Simulation summary

With rev-vdW-DF2, we obtain for ZrSe2O6 (P-3m1) (remark: doubtful) a hole effective mass m_h* harmonically averaged over directions of 1.903 m_e.

Calculations on MnFePt3Ni3 (C2/m, monoclinic) with r2SCAN-L (remark: doubtful: it includes the strain energy of another functional's geometry) yield an E_form of -0.23 eV/atom.

With PBEsol, we obtain for Sc3S2 (R-3m, rhombohedral) (-3% biaxial strain in the (10-10) plane) a DOS within ~0.2 eV of E_F of 0.900 states/eV per atom, a strain energy E_s of 18.46 meV atom⁻¹ and a mean biaxial stress (tension positive) of -5.124 GPa.

Calculations on mercurous fluoride (I4/mmm, tetragonal) (at 1.5 GPa) with HSE06+D3 yield a unit-cell parameter a of 3.652 Å, a density ρ of 9.953 g/cc and a ΔV/V_0 of -4.702 %. Experimentally, HgF (I4/mmm) at ambient pressure has a = 3.673, c = 10.884 Å and a density of 8.73 g/cm³ (288 K).

Calculations on ordered GeSe0.6Te0.4 (R-3m, rhombohedral) with MS2 (remark: doubtful: it includes the strain energy of another functional's geometry) yield an E_form of -0.13 eV/atom.

With HSE06, we obtain for BaCo6As2 (P4/mmm, tetragonal) (+2.4% biaxial strain in the (001) plane) a DOS within ~0.2 eV of E_F of 0.231 states/eV per atom, a spin polarization around the Fermi energy of 5.31 % and a maximum site-projected spin moment of 2.003 μB.

With HSE06, we obtain for Cr2Cu2SbS6 (C2/m, monoclinic) (spins parallel) a theoretical VBM–CBM gap of 0.55 eV.

With PBEsol, we obtain for Pb2SnMg2Se5 (I4mm, tetragonal) a hole effective mass m_h* harmonically averaged over directions of 0.176 m_e.